Calculated properties

[r2SCAN] beta-gallium oxide (C2/m), Pd(Ga) center, charge +1, on the Ga site with 6 O at 1.94 to 2.07 Å (remark: such values missed their lab check, which had only other elements): mean initial-state Ga 2p binding energy shift of 4 atoms at 3.1 Å from the defect centre, relative to the pristine crystal = 0.43 eV, initial-state Ga 2p core-level shift ΔE_B with respect to the perfect crystal for the atom at 3.3 Å from the defect centre = 0.40 eV, initial-state Ga 2p core-level binding energy shift relative to the pristine crystal, averaged over 2 atoms at 3.4 Å from the defect center (lower value of 2 inequivalent site types at that distance) = 0.36 eV, initial-state chemical shift of the gallium 2p binding energy, referenced to the perfect lattice, for the atom with the higher value of 2 distinct kinds lying 3.4 Å from the centre of the defect = 0.43 eV
[r2SCAN] zinc-blende GaP (F-43m), S on P's site next to interstitial H, charge 0 (remark: such values missed their lab check, which had only other elements; one k-point can split like atoms by about 0.3 eV): initial-state Ga 2p core-level shift ΔE_B with respect to the perfect crystal for the atom at 0.8 Å from the defect centre = -0.67 eV, mean initial-state P 2p binding energy shift of 2 atoms at 2.4 Å from the defect centre, relative to the pristine crystal = -0.15 eV, initial-state P 2p core-level shift ΔE_B with respect to the perfect crystal for the atom at 2.5 Å from the defect centre = -0.15 eV, mean initial-state Ga 2p binding energy shift of 3 atoms at 3.8 Å from the defect centre, relative to the pristine crystal = -0.12 eV, mean initial-state Ga 2p binding energy shift of 3 atoms at 3.9 Å from the defect centre, relative to the pristine crystal = 0.39 eV, initial-state P 2p core-level binding energy shift relative to the pristine crystal, averaged over 3 atoms at 4.5 Å from the defect center (lower value of 2 inequivalent site types at that distance) = -0.09 eV